We ran HISS on monoclinic BaWN3 (space group C2/m, monoclinic) and found that its calculated band gap is 2.49 eV.
When monoclinic Ti4PAsBi2 (space group P2/m, monoclinic) is calculated with BEEF-vdW, the calculated band gap is 0.00 eV.
When hexagonal CsSrCO3F (space group P-6m2, hexagonal) (+0.75% biaxial strain in the (11-20) plane) is calculated with hybrid DFT (HSE06), the calculated band gap is 6.02 eV.
When rhombohedral InAlSe2 (space group R3m, rhombohedral) is calculated with DFT (LDA), the calculated band gap is 0.00 eV.
When rhombohedral Rb4BeAs2 (space group R-3m, rhombohedral) (on the lattice of Cs4BeAs2) is calculated with hybrid DFT (HSE06), the calculated band gap is 1.06 eV.
We ran hybrid DFT (HSE06) on hexagonal LiBeAs (space group P6_3/mmc, hexagonal) and found that its calculated band gap is 1.99 eV.
We ran DFT (LDA) on tetragonal SrCaO2 (space group P4/mmm, tetragonal) (at 6 GPa) and found that its calculated band gap is 3.13 eV.
We ran LAK on FeIr2Rh (space group I-4m2) (at 2 GPa) and found that its calculated band gap is 0.00 eV.
We ran DSH on rhombohedral Rb4KH5 (space group R-3m, rhombohedral) and found that its calculated band gap is 5.86 eV.
When rocksalt RaS is calculated with hybrid DFT (HSE06), the calculated band gap is 3.36 eV.
When orthorhombic PNO2F6 (space group Cmmm, orthorhombic) (at 0.5 GPa) is calculated with HSE06+D3, the calculated band gap is 5.38 eV.
We ran WC on rhombohedral CdSbAs (space group R3m, rhombohedral) and found that its calculated band gap is 0.00 eV.